Calculations on the initial uptake of bis(tert-butylimido)bis(dimethylamido)molybdenum after the inhibitor pyridine (100 Pa; a full layer wherever it stays) on bare TiN(100) vs. a-Al2O3, σ(OH) = 7.2 nm⁻² (precursor gas at 10 Pa) with transition-state theory on r²SCAN+rVV10 (no better than guessing on published processes) (remark: this method missed its lab check on sticking probabilities; first steps on ideal surfaces, not a film's selectivity; one patch of a glass that a learned potential made; the slab has a lower form; this approach missed its lab check on selectivity; uptake on TiN(100) may be too low) yield a log10 of the uptake rate on TiN(100) over that on Al2O3 (150 °C) of -51.0, a log10 of the uptake rate on TiN(100) over that on Al2O3 (250 °C) of -43.4 and a log10 of the uptake rate on TiN(100) over that on Al2O3 (350 °C) of -37.6.